Task: estimate the RPBE//r²SCAN+rVV10 result for the removal of one surface atom as Ni(g) on S/NiSi(010) (coverage 7.1 atoms nm⁻², clean starting surface, Pnma cell with b shortest) (1.13 nm² cell) (remark: not checked against measurements; a rebuilt layer, which a real surface needn't reach; an upper bound; the starting surface has a lower form).
Answer: lowest removal energy found among the sites, with any ligands supplied by the surface 5.26 eV

Q: What does rev-vdW-DF2 give for the bond-breaking step MoO2F2* → MoOF2* + oxygen adatom on molybdenum (110) with a preadsorbed NH density of 10.7 nm⁻² (1.12 nm² cell) (remark: this method missed its lab check on clean surfaces' barriers; the barrier may be too high, as the path starts above the reactants' lowest state; the saddle has no imaginary mode on a rigid slab; the layer rearranges into a higher form than its reference, and a lower one may exist; the saddle is mainly another motion than the bond's breaking)?
A: The transition-state energy referenced to the vapour-phase reactant is -1.99 eV.

Task: estimate the HSE06 hybrid DFT result for Lu_Hf–Ti_Hf in monoclinic HfO2 (P21/c) (charge +1, spin 1, about C1 symmetry, nucleus: O with 2 Hf at 2.13 to 2.21 Å and 1 Lu at 2.30 Å, 5.09 Å from the atom with the most spin).
Answer: a_iso(¹⁷O) -22.9 MHz, ¹⁷O anisotropic HFCC A_aniso (A∥ = A_iso + 2A_aniso) -59.7 MHz, ¹⁷O NQCC -14.0 MHz, asymmetry parameter of the electric-field-gradient (EFG) tensor 0.27, ∫(ρ↑ − ρ↓) dV over the atom's Voronoi cell 0.802 electrons and spin-up minus spin-down s occupation in the atom's PAW sphere 0.012 electrons

Q: What does PBEsol ΔSCF on r²SCAN+rVV10 geometries give for a surface Ti atom (bonded to 5 O, and to F of the adsorbate; 1.2 Å below the adsorbate-free surface's top heavy atom; one of 2 alike) beside reacted MoF6 (split into F4MoO (with O from the slab, on O and Ti) and 2 × F (on Ti)) on clean (110) face of TiO2 in the rutile structure (coverage 0.87 per nm²) (remark: its lab check passed, but had no case like this; other products may be lower; less sure for a transition metal in a compound)?
A: The Ti 2p3/2 chemical shift referenced to the substrate's own Ti 2p3/2 line is -0.05 eV.

Q: What does DFT (PBEsol) give for anatase TiO2 with 1 La for Ti and 1 Cl for O in 16 formula units (lowest arrangement found, stress-free, space group P1) (remark: not checked against measurements)?
A: The theoretical energy gap is 2.2 eV.

Q: What does r2SCAN meta-GGA give for a Zn atom (bonded to 4 O; 3.44 Å from the defect) at an O vacancy holding two H (charge 0; as two H on metals; the missing O was bonded to 2 In and 1 Ga; nearest metals Ga at 1.8 Å, In at 2.1 Å, In at 2.5 Å, Ga at 3.0 Å and Zn at 3.0 Å) in amorphous In-Ga-Zn oxide (In:Ga:Zn = 2:3:1) (remark: not checked against measurements; a learned potential made the glass; with the core hole its sign may differ)?
A: The Zn 1s BE shift (initial state only) vs. mean Zn BE of the defect-free film is -0.42 eV and the initial-state Zn 1s core-level binding energy shift relative to the same atom in the defect-free structure is -0.03 eV.

Q: What does ωB97X-D3(BJ) give for the gas-phase abstraction Rh(MeCp)(chd) + Cl → Rh(cyclo[C(CH2)CHCHCHCH])(chd) + HCl (chd: 1,3-cyclohexadiene)?
A: The entropy of the doublet transition state relative to the separated reactants at 298 K and 1 bar is -136.5 J/(mol K) and the ΔZPVE from the separated reactants to the doublet TS is -11.8 kJ mol⁻¹.

Task: estimate the DFT-LDA result for wurtzite ZnS with Mg on 4.17% of the cation sites (stress-free, one quasi-random Zn46Mg2S48 cell, lowest unconstrained path found for polarization reversal in 48 formula units) (remark: not checked against measurements).
Answer: polarization switching barrier 86.0 meV per formula unit